Calculated properties

Calculations on AcLaTl2Se4 [P2/m] with GGA-PBEsol yield a bulk modulus B<sub>0</sub> of 39 GPa.
Calculations on neutral Ag<sub>i</sub> in Ag<sub>6</sub>Sn<sub>5</sub> [C2/c] (44-atom simulation cell, Sn-rich chemical potentials) with PET-MAD-S 1.6 (machine-learned potential) yield a formation enthalpy of -0.3 eV.
Calculations on TiV5 [P2/m] with GGA-PBEsol yield a mean atomic volume of 14 A^3/atom.
With MACE-MPA-0+D3(BJ) (machine-learned potential), we obtain for Ca<sub>2</sub>BiPO<sub>6</sub> [Cmc2<sub>1</sub>] a VRH shear modulus G of 34.48 GPa, an E<sub>VRH</sub> of 89.52 GPa, a highest Γ-point phonon frequency of the simulation cell of 999.0 cm-1, a Hill-averaged Poisson ratio of 0.298, a polycrystalline longitudinal elastic wave velocity v<sub>l</sub> of 4.947 km s⁻¹ and a transverse elastic wave velocity in the polycrystal of 2.653 km s⁻¹.
With GGA-PBEsol, we obtain for the (001) surface of RuIr [Pmma] (slab thickness = 4.7 Å) a specific surface energy of 3.0 J/m2.
Calculations on the (100) surface of TiCo<sub>3</sub> [I4/mmm] (slab thickness = 3.6 Å) with TASK (remark: doubtful) yield a computed energy band gap of 0.0 eV.
With r2SCAN meta-GGA, we obtain for the (100) surface of BaAuNiSn<sub>2</sub> [P4/nmm] (slab thickness = 7.0 Å) a mean nearest-neighbour (NN) spacing of 2.795 Å, a distance between the top and bottom atomic planes of the slab of 5.135 Å and a smallest interatomic separation of 2.502 Å.
With PET-OMat-S (machine-learned potential), we obtain for neutral Vac<sub>Al</sub> (site 2 of 2) in Ga<sub>4</sub>Al<sub>2</sub>PAs<sub>5</sub> [R3] (48-atom supercell, elemental reference states) a formation enthalpy of 3.4 eV.
Calculations on W substituting for Nb in NbGe2 [P3212] (1 in 9) with HSE06 hybrid DFT yield a density of states within about 0.4 eV of the Fermi energy of 0.285 states/eV per atom.
With GGA-PBEsol, we obtain for Rh<sub>Ir</sub> in Cs<sub>3</sub>IrO<sub>4</sub> [I4/mmm] (on 1 of 4 sublattice sites) a ΔE<sub>sub</sub> of 1.1 eV.
With GGA-PBEsol, we obtain for the (100) surface of SrMoO<sub>4</sub> [Cmcm] (slab thickness = 3.8 Å) a computed energy band gap of 4.3 eV.
Calculations on the (11-20) surface of CoPdNi3 [R3m] (5.1 Å film) with MACE-MPA-0 (machine-learned potential) yield a specific surface energy of 2.0 J/m2.
Calculations on BaAl<sub>2</sub>S<sub>4</sub> [Cccm] with GW (G0W0@PBE) yield a computed energy band gap of 5.1 eV. When BaAl2S4 (cubic, Pa-3) is measured, the band gap is 4.1 eV.
With rSCAN, we obtain for the (001) surface of InAs [P42/mnm] (6.5 Å film) an ionization potential of 5.1 eV. As measured, InAs (F-43m) has an ionisation energy of 5.31 eV (photothreshold).
Calculations on the (10-10) surface of Mg<sub>3</sub>Ir<sub>2</sub>PdIn<sub>3</sub> [P-62m] (slab thickness = 19.9 Å) with HSE06 hybrid DFT yield a density of states within about 0.2 eV of the Fermi energy of 0.333 states/eV per atom.
Calculations on neutral Vac<sub>Ga</sub> (5-fold site) in La<sub>2</sub>Pt<sub>4</sub>NiGa<sub>3</sub> [P-4m2] (30-atom simulation cell) with HISS yield a density of states within about 0.4 eV of the Fermi energy of 0.419 states/eV per atom.